DFT results

Within DD-r2SCANH with spin-orbit coupling, Al4SbAs3 (P-43m) is found to have a computed band gap of 1.44 eV.

Within RPBE, the AuNb2Ta(010) surface (Cmmm) is found to have an adsorption energy of CO by RPBE of -2.14 eV.

CaRh2Sn (Fm-3m) was studied in DFT (r2SCAN), where its shear modulus equals 58 GPa and its Young's modulus equals 153 GPa.

Within hybrid DFT (HSE06), KNaTe (Pnma) is found to have a formation energy of -1.13 eV per atom.

Rb2Sb4S7 (P21/c) was studied in hybrid DFT (HSE06), where its computed least direct gap equals 1.94 eV and its computed band gap with spin-orbit coupling equals 1.88 eV.

Within DFT (r2SCAN), CuSc3N (Imma) is found to have a volume of 16.3 Å³ per atom.

Within DD-r2SCANH with spin-orbit coupling, TaTiGaO6 (P42nm) is found to have a computed band gap of 4.04 eV.

Within DFT (r2SCAN), the CrLa15Ba8O32(21-31) surface (R-3m) is found to have a surface energy of 0.89 J/m².

MnGa11Se30 (P1) was studied in r2SCAN+rVV10 (remark: the magnetic order is undecided), where its largest atomic moment equals 3.80 μB, its magnetisation equals 0.04 T and its lead of parallel spins over the best other order equals 0.0 meV per magnetic atom.

Within hybrid DFT (HSE06), Mg2GeO4 (Fd-3m) is found to have a computed least direct gap of 5.28 eV. As measured, Mg2GeO4 (spinel, Fd-3m) has an optical gap of 5.1 eV (film, spectroscopic ellipsometry).

Within DFT (r2SCAN), interstitial B (B_{i}) in Ni3B (Pnma) is found to have a binding energy of one added B atom of -0.33 eV, a volume that one added B atom takes up of 7.3 Å³ and a change of the cell's net moment with one B atom added of 0.00 μB.

Within hybrid DFT (HSE06), Cu4Dy4K2S9 (C2/m) (remark: 4f levels left out) is found to have a computed least direct gap of 1.95 eV.

Within DFT (r2SCAN), the (131) surface of MnNi5 (Cmmm) (remark: on (131), next to Ni) is found to have a barrier to splitting adsorbed H2 in r2SCAN of 0.04 eV and a transition-state energy for splitting H2 in r2SCAN of -0.29 eV.

AlZnSbTe (Pmn21) was studied in the study of doping limits (r2SCAN+rVV10, against HSE06's band edges), where its p-type doping limit above the valence-band top equals 0.06 eV and its n-type doping limit below the conduction-band bottom equals 0.857 eV.

Within DFT (r2SCAN), the Mn2ScB2(112) surface (I4/mmm) is found to have a surface energy of 2.18 J/m².

Within r2SCAN+rVV10, Ti7MgLa10O30 (P3) is found to have a bulk modulus of 164 GPa.

BeCdGe2P4 (I-42m) was studied in hybrid DFT (HSE06), where its volume equals 19.7 Å³ per atom.

Within the study of adsorption in HSE06+D4 (starting from r2SCAN's structures), the (201) surface of AgHgS (C2/m) is found to have an adsorption energy of CO by HSE06+D4 of -0.22 eV.

Within HSEsol, In4GeS4 (Pa-3) is found to have a computed band gap of 2.07 eV.

Ta17PtLi18O36 (P3m1) was studied in DFT (r2SCAN), where its bulk modulus equals 167 GPa.

SnPb3O8 (P3221) was studied in hybrid DFT (HSE06), where its computed least direct gap equals 1.77 eV.

Within DFT (r2SCAN), the Pa2MgO6(031) surface (Immm) is found to have a surface energy of 0.94 J/m².

Ga3Ca2Ge (Pmm2) was studied in r2SCAN+rVV10, where its density equals 4.49 g/cm³, its energy above competing phases equals 9 meV/atom, its cohesive energy equals 3.54 eV/atom and its states at Fermi level equals 0.26 per eV per atom.

SnInBaH (P3m1) was studied in hybrid DFT (HSE06), where its volume equals 26.7 Å³ per atom.

Within DFT (r2SCAN), AuTm (Cmcm) (remark: 4f moments left out) is found to have a magnetic moment of 0.00 μB per atom.

Within DFT (PBEsol), Sc8As4Se3 (C2/m) is found to have a volume of 20.6 Å³ per atom.

Bi4Si3O12 (I-43d) was studied in DFT (r2SCAN), where its formation energy equals -2.18 eV per atom.

Within DFT (r2SCAN), Cu2MgSiS4 (Pmn21) is found to have a hole mass in the heaviest direction of 3.99 mₑ, a holes' distance to the next band at their edge of 0.14 eV, a holes' least distance to the next band, among the states near their edge of 0.10 eV and a distance from the holes' edge to the other spin's of 0.00 eV.

the Al2Mg15Ba2(11-20) surface (R-3m) was studied in DFT (r2SCAN), where its surface energy equals 0.73 J/m².

Within DFT (r2SCAN), Li in an interstitial position (Li_{i}) in CrN2 (P63/mmc) (remark: may include the filling of a band) is found to have a binding energy of one added Li atom of -1.85 eV and a voltage for one added Li atom of -1.85 V.

Within r2SCAN, at 300 K with vibrations, IrTiSi (Pnma) is found to have a volume at 300 K with vibrations by r2SCAN of 14.58 Å³ per atom.

the InTi2N(20-21) surface (P63/mmc) was studied in DFT (PBEsol), where its surface energy equals 1.77 J/m².